Calculated properties

a-Y0.67Hf0.26Zr0.07O0.764N0.6 by r²SCAN (remark: a learned potential made the glass) → static dielectric constant ε0 21.847
a-(In2O3)0.391(HfO2)0.438(Ga2O3)0.172 by r2SCAN with HSE06's shift (remark: a learned potential made the glass) → RI at 633 nm 2.037
amorphous Ge30Se42Te28 by r2SCAN+rVV10 (remark: a learned potential made the glass) → mean Born charge of Ge 2.31 e, mean Born charge of Se -1.40 e, mean Born charge of Te -0.38 e
a-(Al2O3)0.548(SiO2)0.413(B2O3)0.04 by r2SCAN+rVV10 (remark: a learned potential made the glass) → Cahill-Pohl lower limit to the thermal conductivity at room temperature 1.3 W m-1 K-1, high-T Cahill-Watson-Pohl minimum thermal conductivity 1.7 W m-1 K-1, longitudinal sound velocity vl 7.27 km s⁻¹, transverse sound speed cT 4.11 km s⁻¹
a-Hf0.8Al0.15Zr0.05O1.238N0.458 by r2SCAN+rVV10 (remark: a learned potential made the glass) → vibrational specific heat (harmonic, T = 100 K) 0.116 J g⁻¹ K⁻¹, vibrational specific heat (harmonic, T = 150 K) 0.172 J g⁻¹ K⁻¹, vibrational specific heat (harmonic, T = 200 K) 0.218 J g⁻¹ K⁻¹, vibrational specific heat (harmonic, T = 250 K) 0.254 J g⁻¹ K⁻¹, vibrational specific heat (harmonic, T = 300 K) 0.280 J g⁻¹ K⁻¹, vibrational specific heat (harmonic, T = 400 K) 0.314 J g⁻¹ K⁻¹
amorphous In17Te75Se8 by r2SCAN+rVV10 (remark: a learned potential made the glass) → density ρ 5.67 g cm⁻³
a-(Al2O3)0.37(HfO2)0.63 by r²SCAN (remark: a learned potential made the glass) → static dielectric constant ε0 13.756
a-C54H37Si9 (mass density 2.378 g cm⁻³) by r2SCAN+rVV10 (remark: a learned potential made the glass) → elastic modulus 221.368 GPa, ⟨CN⟩ 3.724, mean bond length ⟨d⟩ 1.639 Å, formation energy E_f 0.258 eV atom⁻¹, hydrostatic stress (compression positive) 15.247 GPa